Formula, System, Theory, Remark, Result
m-ZrO₂, "complex formed by H in an interstitial position and H in an interstitial position, charge -1, spin 1/2, about C1 symmetry, nucleus: Zr with 7 O at 2.04 to 2.31 Å, 4.01 Å from the atom with the most spin", PBEsol on HSE06 geometries, not checked against measurements; this charge is never the stable one, quadrupolar coupling constant of ⁹¹Zr -27.0 MHz
N₂ molecule at an interstitial site in amorphous InGaZnO with an In:Ga:Zn ratio of 3:1:2, "at a site beside a void where it rests at charge 0 as an N2 molecule, with N bonded to Zn at 2.48 Å, and N bonded to no metal, Fermi level at the conduction band minimum, against N2 gas", HSE06 (relaxed in HSE06), a learned potential made the glass; not checked against measurements; without dispersion; one site in one model; includes a lasting rearrangement of the glass, formation energy in charge state 0 2.05 eV
SF₄ on clean Cu(111), "coverage 1.14 per nm², intact", r2SCAN+rVV10, -, d_min(S_ads-Cu_surf) 2.29 Å; largest Δd(S-F) on adsorption 0.031 Å
the gas-phase dissociation TiCpF → TiCp + F, -, ωB97M-V//ωB97X-D3(BJ), not checked against measurements; a ground state's spin is unsure, bond dissociation energy at 0 K 6.75 eV
"MeOH adsorbed on 4H-SiC(0001), with one OH on each top Si atom", "coverage 1.02 per nm², intact", RPBE-D3//r2SCAN+rVV10, not checked against measurements; an idealized termination, "adsorption energy, negative when adsorption is favourable -0.38 eV"
tetragonal GeO₂, "complex formed by a missing O atom and N substituting for O, charge +2, spin 1/2, about C2v symmetry, nucleus: Ge with 5 O at 1.85 to 1.87 Å and 1 N at 2.11 Å, 2.11 Å from the atom with the most spin", DFT-HSE06, -, ⁷³Ge NQCC (eQV_zz/h) 20.6 MHz; electric field gradient asymmetry parameter 0.89; integrated spin magnetization in the atom's Voronoi volume -0.006 electrons; integrated s spin density inside the atomic PAW sphere -0.002 electrons; atomic p spin population ρp (PAW sphere) -0.006 electrons; d-orbital spin population in the atom's PAW sphere -0.001 electrons
polar orthorhombic (Pca21) ZrO2 with Lu on 12.5% of the cation sites and Ta on 12.5% of the cation sites, "stress-free, one quasi-random Zr24Lu4Ta4O64 cell", DFT-HSE06, -, "tr(ε^S)/3 (static, relative) 25.3; clamped static relative permittivity along a (long axis) 21.4; static dielectric constant along b at fixed strain 27.7; εcc(0) at fixed strain, c being the polar axis 26.8"
N diffusion into the Si-terminated IrSi(011) surface, "axes b < a < c, 1.3 N atoms/nm², from its most stable site up to 2.15 Å deep to that 2.15 to 4.3 Å deep", rev-vdW-DF2 + harmonic transition-state theory, "not checked against measurements; a whole plane shifted sideways, so it may depend on the slab's size", "log₁₀ k (T = 200 °C, k in s⁻¹) 1.5; log₁₀ k (T = 300 °C, k in s⁻¹) 3.5; log₁₀ k (T = 400 °C, k in s⁻¹) 5.0"
gas-phase dissociative electron attachment e⁻ + InMe2(StBu) → InMe(StBu)⁻ + CH3, -, ωB97M-V//ωB97X-D3(BJ), not checked against measurements, thermochemical onset at 0 K 0.82 eV
gas-phase reaction Ru(nacnac)2 → Ru(nacnac) + nacnac, "nacnac: N,N'-dimethyl-2,4-pentanediiminato", a collision-limit estimate on r2SCAN-D4//PBE0-D3(BJ), not checked against measurements; a ground state's spin is unsure, "upper-bound log10 k(p→∞) at 200 °C, with k in s⁻¹ -24.1; upper-bound log10 k(p→∞) at 300 °C, with k in s⁻¹ -16.0; upper-bound log10 k(p→∞) at 400 °C, with k in s⁻¹ -10.3"
"elementary step *Si₃H₈ → *SiH₃SiHSiH₃ + *H on the Si/Ti-terminated (131) facet of TiSi₂ (C54 structure, a < b < c)", -, optB88-vdW//rev-vdW-DF2, not checked against measurements, ΔEr (each adsorbed species calculated separately) -0.65 eV
clean (100)-oriented TiN surface, "O atom (bonded to C, and to Ti of the surface; accepting an H bond from O) of intact adsorbed hexafluoroacetylacetone (enol), coverage 0.86 per nm²", RPBE ΔSCF on r2SCAN+rVV10 geometries, "not checked against measurements; at best metastable, as a reacted form is lower", "core-level O 1s binding-energy shift (relative to O bonded to C in gaseous Hhfac, after adding the adsorbate-free surface's work function) -4.65 eV"
isolated Cl⁰–Br⁰ atom pair, "lowest electronic state found, head-on collision, by centre-of-mass energy", scalar-relativistic LDA, not checked against measurements, minimum internuclear distance at a collision energy of 1 eV 1.661 Å; minimum internuclear distance at a collision energy of 3 eV 1.599 Å; minimum internuclear distance at a collision energy of 10 eV 1.461 Å; minimum internuclear distance at a collision energy of 30 eV 1.274 Å; minimum internuclear distance at a collision energy of 100 eV 1.020 Å; minimum internuclear distance at a collision energy of 300 eV 0.759 Å
polar orthorhombic (Pca21) ZrO₂ with Lu on 12.5% of the cation sites and compensating vacancies on 3.12% of the O sites, "stress-free, one quasi-random Zr28Lu4O62 cell, single domain, axis 1 the long one and 3 along the polarization as counted from fluorite", r2SCAN+rVV10, not checked against measurements; functionals disagree widely, "d33,f (clamped film, along c) -1.10 pm/V"
"Gd,Ti-codoped polar orthorhombic (Pca2_1) HfO₂ with Gd on 12.5% and Ti on 6.25% of the cation sites and compensating vacancies on 3.12% of the O sites", "stress-free, one quasi-random Hf26Gd4Ti2O62 cell", DFT-r2SCAN, not checked against measurements; the polar phase is strongly distorted, bulk modulus (Voigt–Reuss–Hill average) 210 GPa; G_VRH 94 GPa
the Σ19 (116)[1-10] symmetric tilt grain boundary in rock-salt MgO, -, DFT-r2SCAN, not checked against measurements, separation energy 1.17 J m-2